PET-MAD-S 1.6 (machine-learned potential) run on Zr3TiPt4Si4 (No. 6), -1% biaxial strain in the (001) plane finished: volume per atom = 15.8 Å³/atom